titanium sesquioxide in R-3c, on the lattice of V2O3 / PBE+D2 / density of states within about 0.2 eV of the Fermi level: 0.510 states/eV per atom
GaAl2BN4 in Pmm2 / GW (G0W0 from PBE) / calculated band gap: 3.99 eV